Simulation summary

## hydrogenated amorphous silicon carbon nitride (SiCN:H) with 39 at.% H (model composition Si36N22C28H54), one HF molecule, at the bottleneck of one cell, ring of 13 Si, 10 C and 3 N atoms, centered 2 Å from the nearest atom of the unperturbed glass, shortest contact H–H 1.58 Å
r2SCAN+rVV10 results
remark: the glass is a bond-switching model; for the intact gas, which may also react with the glass
length of the hop over the barrier: 4.2 Å
largest net move of an atom of the glass in the hop over the barrier: 0.4 Å
barrier of that single hop from its shallower side (at coarser settings): 0.34 eV
barrier of that single hop from its deeper side (at coarser settings): 0.76 eV

## Si2N2O in the amorphous state, one Ne atom, one amorphous cell, at its Si7N6O1 ring bottleneck, nearest atom 1.86 Å from the center in the gas-free matrix, minimum penetrant–matrix distance Ne–O 2.14 Å
r2SCAN+rVV10 results
remark: a learned potential made the glass
length of the hop over the barrier: 2.5 Å
largest net move of an atom of the glass in the hop over the barrier: 0.1 Å
barrier of that single hop from its shallower side (at coarser settings): 0.39 eV
barrier of that single hop from its deeper side (at coarser settings): 1.20 eV

## Si30C10O55H30 supercell representing OSG (SiCOH) with 1 terminal methyl per 3 Si, one Xe atom, at the migration bottleneck of one glass model, centred 1.43 Å from the nearest atom before gas insertion, tightest contact 2.93 Å from guest Xe to host H
r2SCAN+rVV10 results
remark: the glass is a bond-switching model; the top is approximate, as no saddle converged
length of the hop over the barrier: 5.4 Å
largest net move of an atom of the glass in the hop over the barrier: 0.5 Å
barrier of that single hop from its shallower side (at coarser settings): 0.37 eV
barrier of that single hop from its deeper side (at coarser settings): 0.47 eV

## organosilicate glass (SiCOH) with two methyl groups to three Si (modelled as Si27C18O45H54), one CO2 molecule, at one cell's bottleneck, centred 1.68 Å from the nearest atom of the undisturbed glass, closest contact O to H 2.33 Å
r2SCAN+rVV10 results
remark: the glass is a bond-switching model
length of the hop over the barrier: 5.1 Å
largest net move of an atom of the glass in the hop over the barrier: 1.7 Å
barrier of that single hop from its shallower side (at coarser settings): 0.05 eV
barrier of that single hop from its deeper side (at coarser settings): 0.50 eV